[the study of a defect in HSE06 (with r2SCAN+rVV10's lattice and size correction)] CdI2-type nickel dioxide, Cu-for-Ni substitution: defect's donor level by HSE06, below the conduction-band bottom = 2.28 eV, defect's acceptor level by HSE06, above the valence-band top = 1.07 eV, defect's deepest level by HSE06, from the nearer band edge = 1.07 eV
[DFT (r2SCAN)] Sc₂NiSi₃ (Amm2): energy of formation = -0.4 eV per atom
[r2SCAN+rVV10] gold tribromide (AuBr₃) (P2₁/c): calculated band gap = 0.9 eV
[DFT (r2SCAN)] InGeS₃ (P3̄1m): net moment = 0.0 μB per atom
[RPBE] BaRu₄Sn₆ (110) surface (I4̄2m): surface energy = 0.9 J/m²
[r2SCAN, for its lowest face] Bi5Ir2O12 (C2/m): surface energy = 0.36 J/m², work function = 4.23 eV
[DFT (r2SCAN)] NdAsO4 (P21/c), (011) surface (remark: 4f levels left out): ionization potential = 7.5 eV
[r2SCAN+U+rVV10] Ba₂V₃O₉ (001) surface (P2₁): surface energy = 0.7 J/m²
[DD-RSH-CAM with spin-orbit coupling] Cu2BeSnS4 (I-42m): calculated band gap = 1.5 eV
[DFT (r2SCAN)] Ba₃Ge₅ (111) surface (Cmcm) (remark: on (111), with the saddle 0.49 eV below the gas): barrier to splitting gaseous CO2 in r2SCAN = 0.00 eV
[hybrid DFT (HSE06)] wurtzite-stannite Li₂CdGeS₄: calculated least direct gap = 3.47 eV, calculated band gap with spin-orbit coupling = 3.45 eV, density = 3.18 g/cm³, energy above competing phases = -11 meV/atom [expt.: optical gap 3.15 eV (powder, direct, diffuse reflectance), band gap 3.15 eV]
[DFT (r2SCAN)] BaCu₄Ge₂ (R3̄m): net moment = 0.0 μB per atom